First-principles data

A free-standing 2D crystal of InGa2Se3 was studied in DFT (PBE) (remark: doubtful: it includes the strain energy of another functional's geometry), where its energy of mixing from GaSe and InSe as such sheets equals 10.83 meV/atom. A sheet of In2GaSe3 was studied in HSE06 hybrid DFT (remark: doubtful: it includes the strain energy of another functional's geometry), where its energy of mixing from GaSe and InSe as such sheets equals 5.107 meV/atom.